Calculations on the reaction Si-N + HF → Si-F + H-N of one molecule with one Si-N bond in hydrogenated amorphous silicon carbonitride (SiCN:H) with 21% H (modelled as Si46N32C26H28) (at one 1.77 Å bond picked for a low transition state, with the attacked Si bonded to 1 H and 3 N, and the leaving N to 3 Si at angles of 113° and 116° to the bond) with r2SCAN+rVV10 (remark: barely checked against measurements; the glass is a bond-switching model; this glass's gap and easiest reactions may be those of defects; probably about 0.2 eV too low, to judge by coupled cluster on molecules) yield an ETS (vs. free gas + empty glass) of -0.27 eV and an ETS − E(lowest state of the molecule beside the bond) of 0.26 eV.
Calculations on a C atom (bonded to 3 H and C) of intact adsorbed BuNH2 on hydroxylated monoclinic HfO2(-111), with 2.3 terminal OH and 2.3 bridging OH per nm² (coverage 0.76 per nm²) with r2SCAN+rVV10 yield a C-H bond length (min) of 1.09 Å, a maximum C–H bond length of 1.10 Å, a C-C bond distance of 1.52 Å and a z − z(top heavy atom of the adsorbate-free surface) of 2.4 Å.
Calculations on the gas-phase reaction BBr3(SMe2) → BBr3 + Me2S with ωB97M(2)//PBE0-D3(BJ) (remark: this method missed its lab check) yield a bond-breaking enthalpy at 298 K of 82.8 kJ/mol.
With PBE0-D3(BJ) on r2SCAN+rVV10 geometries, we obtain for one Ne atom in organosilicate glass (SiCOH) with two methyl groups to three Si (modelled as Si27C18O45H54) (at one cell's lowest site, centred 2.87 Å from the nearest atom of the undisturbed glass, closest contact Ne to H 2.90 Å) (remark: not checked against measurements; the glass is a bond-switching model) a solution energy E_sol (gas-phase reference, negative = bound) of -0.10 eV.